As2 In1 Sc6 Te3 (C2/m) was studied in DFT (r2SCAN), where its nearest neighbours (Sc–As) equals 2.70 Å, its nearest neighbours (Sc–In) equals 2.86 Å and its nearest neighbours (Sc–Te) equals 2.90 Å. Within DFT (r2SCAN), Mg2 O8 Sn3 (P6$_3$mc) is found to have a bulk over shear modulus of 2.10, a longitudinal sound speed of 6.20 km/s, a transverse sound speed of 3.35 km/s, a mean sound speed of 3.73 km/s, a Debye temperature of 484 K and a minimum lattice thermal conductivity of 1.4 W/(m K). Within DFT (r2SCAN), Au2 Ga1 Zr1 (I4/mmm) is found to have a formation energy of -0.47 eV per atom. rock-salt indium arsenide (Fm-3m) was studied in DFT (r2SCAN), where its electrons per atom (filled shells, In 5s) equals 1.1, its band centre from the Fermi level (filled shells, In 5s) equals -5.14 eV, its electrons per atom (filled shells, In 5p) equals 1.6, its electrons per atom (filled shells, As 4s) equals 1.6, its band centre from the Fermi level (filled shells, As 4s) equals -10.30 eV and its electrons per atom (filled shells, As 4p) equals 3.7. Within DFT (r2SCAN), Ba1 Ir1 O5 (P-1) is found to have an elastic constant (C45) of -4.4 GPa, an elastic constant (C46) of 8.9 GPa and an elastic constant (C56) of 2.8 GPa. C6H17AsN2O5 (P-1) was studied in r2SCAN+rVV10, where its electrons per atom (filled shells, C 2p) equals 3.0, its band centre from the valence band top (filled shells, C 2p) equals -5.12 eV, its electrons per atom (filled shells, H 1s) equals 0.6, its band centre from the valence band top (filled shells, H 1s) equals -5.73 eV, its electrons per atom (filled shells, As 4s) equals 0.5 and its band centre from the valence band top (filled shells, As 4s) equals -9.23 eV. Eu1 K1 O8 W2 (C2/c) was studied in DFT (r2SCAN), where its mean electron effective mass equals 44.00 electron masses. Within DFT (r2SCAN), Hf1 Mg1 Sc3 (P2$_1$/m) is found to have a resistivity times mean free path along worst axis of 99.4 ×10⁻¹⁶ Ω m². Within r2SCAN+rVV10 shifted to the HSE06 gap, Gd1 Sb1 Te3 (R3m) is found to have a calculated onset above band gap of 0.00 eV, an onset of direct absorption at 10 per μm of 1.37 eV, a direct absorption at 589 nm of 43 per μm and an efficiency of an ideal solar cell 0.5 μm thick by direct absorption of 32.8 %. Within r2SCAN+U, Br5 Cs1 Li1 Pu1 (C2/c) is found to have a formation energy of -1.94 eV per atom. HP-bismuth oxide was studied in r2SCAN with spin–orbit coupling, where its valence spin splitting equals 1 meV, its conduction spin splitting equals 4 meV and its conduction spin splitting coefficient α equals 0.21 eV Å. Within DFT (r2SCAN), Co4 Ta1 Ti5 (P4/mmm) is found to have a resistivity times mean free path along worst axis of 22.8 ×10⁻¹⁶ Ω m² and a spin polarisation of current of 26 %. Within r2SCAN+U, cubic Cu$_3$B$_7$O$_{13}$Br is found to have a field gradient Vzz (Cu) of -20.6 ×10²¹ V/m², a field gradient's asymmetry (Cu) of 0.00, a quadrupole coupling size (Cu) of 110 MHz, a highest NQR line (Cu) of 54.9 MHz, a field gradient Vzz (Br) of 0.005 ×10²¹ V/m² and a field gradient's asymmetry (Br) of 0.00. Within DFT (r2SCAN), Mn5Pt6Cu (Immm) is found to have a field gradient Vzz (Cu) of -1.23 ×10²¹ V/m², a field gradient's asymmetry (Cu) of 0.17, a quadrupole coupling size (Cu) of 6.54 MHz and a highest NQR line (Cu) of 3.29 MHz. NaMo6Cl13 (P-1) was studied in r2SCAN+U+rVV10, where its electrons per atom (filled shells, Mo 4d) equals 5.0, its band centre from the valence band top (filled shells, Mo 4d) equals -2.10 eV, its electrons per atom (filled shells, Cl 3p) equals 5.3 and its band centre from the valence band top (filled shells, Cl 3p) equals -3.05 eV. Within r2SCAN+rVV10 shifted to the HSE06 gap, C$_{12}$H$_{19}$NOZn (P-1) is found to have a refractive index at 589 nm (at 25° from a) of 1.59, a refractive index at 589 nm (at 36° from c) of 1.77 and a refractive index at 589 nm (at 54° from c) of 1.78.